Calculated properties

At the r2SCAN+rVV10 with HSE06 band edges level, cubic CoAl2O4(111) on top of monoclinic Nb2O5(100) shows a hole barrier from CoAl2O4 into Nb2O5 of 2.26 eV and an electron barrier from Nb2O5 into CoAl2O4 of 3.24 eV. According to r2SCAN+rVV10 with HSE06 band edges, C2/m MnPS3(001) on Fd-3m Si(111) has a hole barrier from MnPS3 into Si of -1.62 eV and an electron barrier from Si into MnPS3 of 0.249 eV. According to r2SCAN+rVV10 with HSE06 band edges, trigonal Ho2O2Se(0001) on top of trigonal CaMg2As2(0001) (remark: 4f levels left out) has a hole barrier from Ho2O2Se into CaMg2As2 of -1.20 eV and an electron barrier from CaMg2As2 into Ho2O2Se of -0.0808 eV. According to r2SCAN+rVV10 with HSE06 band edges, orthorhombic LaAsTe(001) on top of rhombohedral Ba3As2O8(01-12) has a hole barrier from LaAsTe into Ba3As2O8 of 4.20 eV and an electron barrier from Ba3As2O8 into LaAsTe of -1.62 eV. According to r2SCAN+rVV10 with HSE06 band edges, tetragonal CuBSe2(101) on top of cubic Ge(110) has a hole barrier from CuBSe2 into Ge of -0.833 eV and an electron barrier from Ge into CuBSe2 of 0.841 eV. At the r2SCAN+rVV10 with HSE06 band edges level, anosovite-type Ta3N5(110) on top of tetragonal AgTcO4(001) shows a hole barrier from Ta3N5 into AgTcO4 of 1.87 eV and an electron barrier from AgTcO4 into Ta3N5 of 1.59 eV. At the r2SCAN+rVV10 with HSE06 band edges level, cubic RbH(100) on top of cubic InP(100) shows a hole barrier from RbH into InP of -1.60 eV and an electron barrier from InP into RbH of 0.917 eV. According to r2SCAN+rVV10 with HSE06 band edges, monoclinic AlNbO4(20-1) on top of cubic Si(110), coincidence cell 3 has a hole barrier from AlNbO4 into Si of -2.47 eV and an electron barrier from Si into AlNbO4 of 1.53 eV. According to r2SCAN+rVV10 with HSE06 band edges, rhombohedral Ga2O3(0001) on top of trigonal SrGeTeO6(0001) has a hole barrier from Ga2O3 into SrGeTeO6 of -0.0370 eV and an electron barrier from SrGeTeO6 into Ga2O3 of -0.649 eV. According to r2SCAN+rVV10 with HSE06 band edges, rhombohedral KPrO2(10-14) on top of cubic ZnS(110) (remark: 4f levels left out) has a hole barrier from KPrO2 into ZnS of -0.901 eV and an electron barrier from ZnS into KPrO2 of 0.719 eV. According to r2SCAN+rVV10 with HSE06 band edges, Fd-3m Ge(110) on I-42d CuAlSe2(110) has a hole barrier from Ge into CuAlSe2 of 1.40 eV and an electron barrier from CuAlSe2 into Ge of -0.238 eV. At the r2SCAN+rVV10 with HSE06 band edges level, rhombohedral MgTiO3(0001) on top of cubic InP(111)A, coincidence cell 3 shows a hole barrier from MgTiO3 into InP of -3.26 eV and an electron barrier from InP into MgTiO3 of 0.627 eV. According to r2SCAN+rVV10 with HSE06 band edges, monoclinic AlGa3N4(010) [wurtzite (11-20)] on top of orthorhombic Ca2SnO4(010) has a hole barrier from AlGa3N4 into Ca2SnO4 of 1.26 eV and an electron barrier from Ca2SnO4 into AlGa3N4 of 0.522 eV. At the r2SCAN+rVV10 with HSE06 band edges level, orthorhombic perovskite GdGaO3(001) on top of tetragonal CuInS2(110) (remark: 4f levels left out) shows a hole barrier from GdGaO3 into CuInS2 of -2.38 eV and an electron barrier from CuInS2 into GdGaO3 of 2.25 eV. According to r2SCAN+rVV10 with HSE06 band edges, t-HfO2(101) on top of rhombohedral Bi2Te2Se(0001) has a hole barrier from HfO2 into Bi2Te2Se of -2.54 eV and an electron barrier from Bi2Te2Se into HfO2 of 3.47 eV. According to r2SCAN+rVV10 with HSE06 band edges, C2/m SrBi2O4(100) on Pm-3m BaSnO3(110), fit 3 has a hole barrier from SrBi2O4 into BaSnO3 of 1.59 eV and an electron barrier from BaSnO3 into SrBi2O4 of 2.54 eV. According to r2SCAN+rVV10 with HSE06 band edges, antiferroelectric PbZrO3(100) on top of cubic Ge(110), coincidence cell 4 has a hole barrier from PbZrO3 into Ge of -1.48 eV and an electron barrier from Ge into PbZrO3 of 1.38 eV. According to r2SCAN+rVV10 with HSE06 band edges, orthorhombic Zn2SnO4(001) [spinel (100)] on top of tetragonal AgAlSe2(101) has a hole barrier from Zn2SnO4 into AgAlSe2 of -1.39 eV and an electron barrier from AgAlSe2 into Zn2SnO4 of -0.885 eV. At the r2SCAN+rVV10 with HSE06 band edges level, cubic Mg2Sn(110) on top of tetragonal CuInS2(110) shows a hole barrier from Mg2Sn into CuInS2 of 0.956 eV and an electron barrier from CuInS2 into Mg2Sn of -0.191 eV. At the r2SCAN+rVV10 with HSE06 band edges level, monoclinic La2Si2O7(011) on top of hexagonal MoS2(0001) shows a hole barrier from La2Si2O7 into MoS2 of -0.198 eV and an electron barrier from MoS2 into La2Si2O7 of 5.30 eV. According to r2SCAN+rVV10 with HSE06 band edges, hexagonal BaAgP(10-12) on top of cubic GaSb(110) has a hole barrier from BaAgP into GaSb of 0.0416 eV and an electron barrier from GaSb into BaAgP of 0.162 eV. At the r2SCAN+rVV10 with HSE06 band edges level, hexagonal Si3N4(0001) on top of cubic GaP(111)A, coincidence cell 2 shows a hole barrier from Si3N4 into GaP of -0.407 eV and an electron barrier from GaP into Si3N4 of 3.17 eV. According to r2SCAN+rVV10 with HSE06 band edges, R-3m SrZrN2(10-14) on Fm-3m PbTe(110) has a hole barrier from SrZrN2 into PbTe of 0.237 eV and an electron barrier from PbTe into SrZrN2 of 0.999 eV. According to r2SCAN+rVV10 with HSE06 band edges, cubic Si(110) on top of monoclinic TaON(100) has a hole barrier from Si into TaON of 2.26 eV and an electron barrier from TaON into Si of 0.301 eV. According to r2SCAN+rVV10 with HSE06 band edges, hexagonal InN(11-20) on top of defect chalcopyrite ZnAl2Te4(100) has a hole barrier from InN into ZnAl2Te4 of 0.800 eV and an electron barrier from ZnAl2Te4 into InN of -0.712 eV. According to r2SCAN+rVV10 with HSE06 band edges, hexagonal MoTe2(0001) on top of monoclinic As2Te3(001) has a hole barrier from MoTe2 into As2Te3 of -0.375 eV and an electron barrier from As2Te3 into MoTe2 of 0.168 eV. According to r2SCAN+rVV10 with HSE06 band edges, orthorhombic BaCl2(100) on top of cubic ZnTe(110) has a hole barrier from BaCl2 into ZnTe of -3.30 eV and an electron barrier from ZnTe into BaCl2 of 0.918 eV. According to r2SCAN+rVV10 with HSE06 band edges, P63/mmc InGaO3(0001) on Pnma K2SO4(100) has a hole barrier from InGaO3 into K2SO4 of -0.299 eV and an electron barrier from K2SO4 into InGaO3 of -4.58 eV. At the r2SCAN+rVV10 with HSE06 band edges level, P41212 TeO2(101) on P-3m1 HfSe2(0001), fit 2 shows a hole barrier from TeO2 into HfSe2 of -1.01 eV and an electron barrier from HfSe2 into TeO2 of 2.11 eV. At the r2SCAN+rVV10 with HSE06 band edges level, tetragonal Ba2ZnN2(101) on top of hexagonal In2Se3(10-10) shows a hole barrier from Ba2ZnN2 into In2Se3 of 1.17 eV and an electron barrier from In2Se3 into Ba2ZnN2 of 0.487 eV. At the r2SCAN+rVV10 with HSE06 band edges level, tetragonal MnO2(110) on top of orthorhombic YF3(010) shows a hole barrier from MnO2 into YF3 of 2.98 eV and an electron barrier from YF3 into MnO2 of -5.56 eV. According to r2SCAN+rVV10 with HSE06 band edges, P21/c Ba3As14(010) on R-3m KErTe2(10-14) (remark: 4f levels left out) has a hole barrier from Ba3As14 into KErTe2 of -0.594 eV and an electron barrier from KErTe2 into Ba3As14 of -0.483 eV.